{"formula": "diamond cubic Si", "sg": "Fd-3m", "case": "defect pair of In at a substitutional site and Fe in an interstitial position (In_Si–Fe_i), charge +1, spin 2, about Cs symmetry, nucleus: Si with 4 Si at 2.35 to 2.40 Å and 1 Fe at 2.74 Å, 2.74 Å from the atom with the most spin, mean of 2 alike", "xc": "PBEsol on HSE06 geometries", "remark": "another electronic state than HSE06's; not a gapped ground state in this method; the isotropic part lacks core polarization", "isotropic hyperfine constant a(²⁹Si) [MHz]": -3.45, "anisotropic part b of the silicon-29 hyperfine interaction (where A∥ = a + 2b) [MHz]": -0.75}